Simulation summary

## 4H-SiC (P63mc), Ti on C's site, 4H polytype, hexagonal (h) C site, charge +2, Ti relaxed off the site, like an interstitial beside a vacancy, no free-carrier scattering, averaged over directions
r2SCAN + T-matrix and Boltzmann transport results
remark: this method missed its lab check on dopants that give free carriers; the defect's scattering is probably a little low
lattice thermal conductivity at 300 K for a defect concentration of 1 × 10¹⁷ cm⁻³: 426 W/m·K
phonon thermal conductivity at 300 K and a defect density of 1 × 10¹⁸ cm⁻³: 408 W/m·K
phononic thermal conductivity at 300 K with 1 × 10¹⁹ defects per cubic centimetre: 312 W/m·K
phonon thermal conductivity at 300 K and a defect density of 1 × 10²⁰ cm⁻³: 157 W/m·K

## ZnInGaO4 (R3m), Se on O's site, ordered model, (1 Ga + 3 Zn)-coordinated O site, neutral, 1e20 defects/cm³, averaged over directions
HSE06 (partly with r2SCAN force constants) + T-matrix and Boltzmann transport results
remark: the same calculation in r2SCAN missed its lab check; the real, disordered material conducts heat much less well
phonon thermal conductivity at 300 K with mean free paths limited to 20 nm by boundary scattering: 4.97 W/m·K
phonon thermal conductivity at 300 K with mean free paths limited to 100 nm by boundary scattering: 8.09 W/m·K
phonon thermal conductivity at 300 K with mean free paths limited to 1000 nm by boundary scattering: 13.2 W/m·K

## diamond (C), manganese on a lattice site, charge -1, no free-carrier scattering, 1e20 defects/cm³
r2SCAN + T-matrix and Boltzmann transport results
remark: this method missed its lab check on dopants that give free carriers
phonon thermal conductivity at 300 K with mean free paths limited to 20 nm by boundary scattering: 62.1 W/m·K
phonon thermal conductivity at 300 K with mean free paths limited to 100 nm by boundary scattering: 164 W/m·K
phonon thermal conductivity at 300 K with mean free paths limited to 1000 nm by boundary scattering: 315 W/m·K

## zinc-blende Ge0.5Si0.5, Sn replacing Ge (Sn_{Ge}), ordered model, charge q = 0
HSE06 (partly with r2SCAN force constants) + T-matrix and Boltzmann transport results
remark: the same calculation in r2SCAN missed its lab check; the real, disordered material conducts heat much less well
lattice thermal conductivity at 300 K for a defect concentration of 1 × 10¹⁷ cm⁻³: 133 W/m·K
phonon thermal conductivity at 300 K and a defect density of 1 × 10¹⁸ cm⁻³: 131 W/m·K
phononic thermal conductivity at 300 K with 1 × 10¹⁹ defects per cubic centimetre: 117 W/m·K
phonon thermal conductivity at 300 K and a defect density of 1 × 10²⁰ cm⁻³: 74.2 W/m·K
lattice thermal conductivity (LTC) with 1 × 10^21 defects/cm^3 at T = 300 K: 32.1 W/m·K